Within PET-OMAD-S (machine-learned potential), La2Y3GaSe4 [Cm, monoclinic] is found to have a ΔE_f of -1.64 eV/atom.
Within SevenNet-0+D3(BJ) (machine-learned potential), Sr2CdTeO6 [C2/m, monoclinic] is found to have a ΔE_f of -2.09 eV/atom.
Within PET-OMAD-S (machine-learned potential), CaGa2Sn [Pnma, orthorhombic] is found to have a ΔE_f of -0.38 eV/atom.
Mg6Te5Se [C2/m, monoclinic] was studied in PET-OMat-S (machine-learned potential), where its ΔE_f equals -0.87 eV/atom.
OsGe [P213, cubic] was studied in SevenNet-0 (machine-learned potential), where its ΔE_f equals 0.00 eV/atom.
SrZn2InGa [I4mm, tetragonal] was studied in r²SCAN+SOC (remark: doubtful: it includes the strain energy of another functional's geometry), where its ΔE_f equals -0.38 eV/atom.
Within MACE-MPA-0 (machine-learned potential), TiAl [Pmma, orthorhombic] is found to have a ΔE_f of -0.34 eV/atom. When TiAl (P4/mmm) is measured, the formation enthalpy is -17.4 kcal/mol, or -0.377 eV/atom (298 K).
Within GGA-PBEsol, K2Rh2SeS3 [Cm, monoclinic] is found to have a ΔE_f of -0.80 eV/atom.
GdPd2Si [Pnma] was studied in SevenNet-0 (machine-learned potential), where its ΔE_f equals -0.96 eV/atom.
Cs2PdS2 [Cmc21, orthorhombic] was studied in r²SCAN+D3(BJ), where its ΔE_f equals -1.09 eV/atom.
Within MS0, NbCoAl [Pnma] (remark: doubtful: it includes the strain energy of another functional's geometry) is found to have a ΔE_f of -0.36 eV/atom.
Within vdW-DF-C09, Sr-åkermanite (Sr2MgSi2O7) [P-421m, tetragonal] (remark: doubtful: it includes the strain energy of another functional's geometry) is found to have a ΔE_f of -3.19 eV/atom. Measurements on it find a formation enthalpy of -921.74 kcal/mol (298 K).
Ca2Ag3AuGe2S8 [P2, monoclinic] was studied in BLYP (remark: doubtful: it includes the strain energy of another functional's geometry), where its ΔE_f equals -0.73 eV/atom.
CdZn4S2Te3 [Cm, monoclinic] was studied in r²SCAN+D3(BJ)-ATM, where its ΔE_f equals -0.69 eV/atom.
Y2Cu8Al3Ga [P-4m2, tetragonal] was studied in r2SCAN meta-GGA, where its ΔE_f equals -0.36 eV/atom.
Within MACE-MPA-0 (machine-learned potential), La2Fe3CoAs2N2 [Cm, monoclinic] is found to have a ΔE_f of -0.74 eV/atom.
Cd2Sn2AsP3 [Fmm2, orthorhombic] was studied in HSE06 hybrid DFT (remark: doubtful: it includes the strain energy of another functional's geometry), where its ΔE_f equals -0.14 eV/atom.
Within GGA-PBEsol, LaSc5Rh4 [P4/mmm] is found to have a ΔE_f of -0.78 eV/atom.
ZrPd5Zn4 [P4/mmm, tetragonal] was studied in r2SCAN meta-GGA, where its ΔE_f equals -0.61 eV/atom.
Within HSE06 hybrid DFT, Pd2Hf3Si4 [C2/m, monoclinic] is found to have a ΔE_f of -0.83 eV/atom.
Within MACE-MPA-0 (machine-learned potential), Cs4RhO4 [C2/m, monoclinic] is found to have a ΔE_f of -1.19 eV/atom.
CdSiPAs [I212121, orthorhombic] was studied in PET-OMat-S+D3(BJ) (machine-learned potential), where its ΔE_f equals -0.12 eV/atom.
Within GGA-PBEsol, Ta2VMo3 [P4/mmm, tetragonal] is found to have a ΔE_f of -0.14 eV/atom.
Within AM05, Sr8SiGe3O16 [P1, triclinic] (remark: doubtful: it includes the strain energy of another functional's geometry) is found to have a ΔE_f of -2.76 eV/atom.
Within r²SCAN+rVV10, TiCoNi4Al4 [Cm] is found to have a ΔE_f of -0.60 eV/atom.
Within GGA-PBEsol, Fe6Co [R-3m, rhombohedral] is found to have a ΔE_f of 0.00 eV/atom.
Within GGA-PBEsol, Ag2CdGeSeTe3 [Ama2] is found to have a ΔE_f of -0.14 eV/atom.
Within PET-OMat-S (machine-learned potential), In6P4SbAs [Pm, monoclinic] is found to have a ΔE_f of -0.19 eV/atom.
Within HSE06 hybrid DFT, Fe2PdCo6 [C2/m] (remark: doubtful: it includes the strain energy of another functional's geometry) is found to have a ΔE_f of -0.10 eV/atom.
BaCaAu2 [Fm-3m, cubic] was studied in r2SCAN meta-GGA, where its ΔE_f equals -0.73 eV/atom.
Sc2CoRh3Sn2 [Fmmm, orthorhombic] was studied in r2SCAN meta-GGA, where its ΔE_f equals -0.69 eV/atom.
Ta3Al2C [P4132, cubic] was studied in SCAN+rVV10, where its ΔE_f equals -0.48 eV/atom.